DFT results

WC run on CuGeF6 [P-1], -1% biaxial strain in the (001) plane finished: maximum atom-resolved spin moment = 0.721 μ_B
MACE-MPA-0 (machine-learned potential) run on HgMg3Te4 [P-43m] finished: E_form = -0.71 eV/atom
r²SCAN run on Cs3AgO [P6_3/mmc] (remark: doubtful) finished: electron band mass = 0.65 m_0
HSE06 run on InCrO2 [R-3m], under biaxial strain of +1.5% in the (11-20) plane finished: lowest zone-center optical phonon frequency (negative if imaginary) = 71.52 cm-1
HSE06 run on K2TeSOF4 [Cm] finished: calculated Eg (direct) = 3.593 eV
PBEsol+DMFT run on LaMnCoGe2 [I-4m2] finished: max. long-lived d moment (PM state) = 3.025 μ_B, max. instantaneous d moment = 3.307 μ_B
LDA run on HfZrMoN2 [R3m] finished: E_form = -1.49 eV/atom
r²SCAN run on Li2RhIn [F-43m] finished: density = 6.258 g cm⁻³, mean nearest-neighbor separation = 2.713 Å, unit cell dimension a = 6.264 Å, average Rh-site bond length (8 nearest neighbors) = 2.713 Å
PBEsol run on Ba3SiS4O [R3m], cell parameters taken from Ba3GeS4O (remark: without LO-TO splitting) finished: highest Γ-point phonon frequency = 850 cm-1
r²SCAN run on BaSrMg4Ag6 [P6/mmm] finished: unit cell dimension a = 6.037 Å, c = 8.882 Å, density = 5.742 g cm⁻³, mean nearest-neighbor separation = 2.926 Å, shortest Mg nearest-neighbour distance = 2.808 Å, distance from Mg to its farthest first-shell neighbor = 2.838 Å
r²SCAN run on BaCdO2 [R-3m] finished: E_form = -1.96 eV/atom
PET-OMAD-S (machine-learned potential) run on Ca2Rh3As [R-3m] (remark: without LO-TO splitting) finished: highest Γ-point phonon frequency = 278 cm-1